DFT results

Compound & Space group & Functional & Result \\
\hline
IrRhY$_{2}$ & P4/mmm, No. 123 & r2SCAN meta-GGA & electrons per atom (filled shells, Y 4d) 2.0; band centre from the Fermi level (filled shells, Y 4d) -2.70 eV; electrons per atom (filled shells, Rh 4d) 8.5; band centre from the Fermi level (filled shells, Rh 4d) -2.39 eV; electrons per atom (filled shells, Ir 5d) 8.1; band centre from the Fermi level (filled shells, Ir 5d) -2.63 eV \\
Zr$_{2}$(PO$_{4}$)$_{2}$(SO$_{4}$) (zirconium phosphate sulfate) & Pc, No. 7 & r2SCAN meta-GGA & electrons per atom (filled shells, Zr 4d) 1.7; band centre from the valence band top (filled shells, Zr 4d) -4.01 eV; electrons per atom (filled shells, P 3p) 1.0; band centre from the valence band top (filled shells, P 3p) -4.88 eV; electrons per atom (filled shells, S 3p) 1.2; band centre from the valence band top (filled shells, S 3p) -6.80 eV \\
Ga$_{3}$PtNb$_{12}$ & Pmmm, No. 47 & r2SCAN meta-GGA & electrons per atom (filled shells, Ga 4p) 2.3; band centre from the Fermi level (filled shells, Ga 4p) -2.75 eV \\
IrZn3 & I4/mmm & r2SCAN meta-GGA & electrons per atom (filled shells, Ir 5d) 8.6; band centre from the Fermi level (filled shells, Ir 5d) -2.51 eV; electrons per atom (filled shells, Zn 3d) 10; band centre from the Fermi level (filled shells, Zn 3d) -7.42 eV \\
SnAlAu & P4/nmm, No. 129 & r2SCAN meta-GGA & electrons per atom (filled shells, Au 5d) 9.5; band centre from the Fermi level (filled shells, Au 5d) -5.94 eV; electrons per atom (filled shells, Al 3p) 2.2; band centre from the Fermi level (filled shells, Al 3p) -4.97 eV; electrons per atom (filled shells, Sn 5s) 1.7; band centre from the Fermi level (filled shells, Sn 5s) -6.71 eV \\
TlAuCl$_{4}$ (thallium tetrachloroaurate) & C2/c, No. 15 & r²SCAN+rVV10 & electrons per atom (filled shells, Tl 6s) 2.0; band centre from the valence band top (filled shells, Tl 6s) -2.63 eV; electrons per atom (filled shells, Tl 6p) 0.7; electrons per atom (filled shells, Au 5d) 9.0; band centre from the valence band top (filled shells, Au 5d) -3.93 eV; electrons per atom (filled shells, Cl 3p) 5.3 \\
ordered MgIn$_{0.5}$Al$_{0.5}$ & Pmmm, No. 47 & r2SCAN meta-GGA & electrons per atom (filled shells, In 5s) 1.4; band centre from the Fermi level (filled shells, In 5s) -5.62 eV; electrons per atom (filled shells, In 5p) 2.8; band centre from the Fermi level (filled shells, In 5p) -3.14 eV; electrons per atom (filled shells, Al 3p) 2.8; band centre from the Fermi level (filled shells, Al 3p) -2.99 eV \\
C$_{14}$H$_{9}$IN$_{4}$O$_{2}$ & P$\bar{1}$, No. 2 & r²SCAN+rVV10 & electrons per atom (filled shells, N 2p) 2.8; band centre from the valence band top (filled shells, N 2p) -5.42 eV; electrons per atom (filled shells, I 5p) 4.9; band centre from the valence band top (filled shells, I 5p) -1.39 eV \\